DFT results

According to DFT-r2SCAN, V2Co3 in Cmcm has a volume of 11.2 Å³ per atom.
According to DFT-PBEsol, monoclinic K3AsP2 in C2/c, No. 15 has a volume of 32.1 Å³ per atom.
According to r2SCAN+rVV10, cubic intermetallic VMnFeMg in F-43m, No. 216 (remark: doubtful) has a volume of 14.7 Å³ per atom.
At the DFT-PBEsol level, cubic intermetallic TiNiAgAl in F-43m, No. 216 shows a volume of 14.1 Å³ per atom.
According to DFT-r2SCAN, trigonal intermetallic Sr6Pt2Au in P-31m, No. 162 (-2.4% biaxial strain in the (0001) plane) has a volume of 38.0 Å³ per atom.
According to DFT-PBEsol, MoIrCo5Al in Amm2 (-0.5% biaxial strain in the (100) plane) has a volume of 11.4 Å³ per atom.
According to HSE12s, tetragonal intermetallic Ba2PdAu3Ga4 in P-4m2, No. 115 has a volume of 22.7 Å³ per atom.
At the DFT-HSE06 level, tetragonal intermetallic URhGa5 in P4/mmm, No. 123 (+0.8% uniaxial strain along [100]) shows a volume of 17.8 Å³ per atom.
According to DFT-PBEsol, cubic molybdenum zinc oxide (Mo2ZnO4) in Fd-3m, No. 227 has a volume of 10.9 Å³ per atom.
According to DFT-r2SCAN, cubic ordered CdTe0.75Se0.25 in P-43m, No. 215 (-0.8% biaxial strain in the (001) plane) has a volume of 33.4 Å³ per atom.
According to DFT-r2SCAN, tetragonal intermetallic RhCo3Ni2Ga6 in I4/mmm, No. 139 (-1.5% biaxial strain in the (110) plane) has a volume of 12.1 Å³ per atom.
At the DFT-r2SCAN level, rhombohedral intermetallic SrCa3MgIn3 in R3m, No. 160 (R3m order with 50% unlike pairs) shows a volume of 30.0 Å³ per atom.
At the rVV10 level, rhombohedral BiSb3Te3 in R-3m, No. 166 shows a volume of 34.5 Å³ per atom.
According to DFT-PBEsol, triclinic Sn2Zn2AsP2Sb in P1, No. 1 has a volume of 24.9 Å³ per atom.
At the r2SCAN+D3(BJ) level, monoclinic vanadium cadmium bromide (VCdBr4) in C2/m, No. 12 (spins parallel) shows a volume of 27.3 Å³ per atom.
According to DFT-r2SCAN, V6NiBi2 in P-62m has a volume of 16.0 Å³ per atom.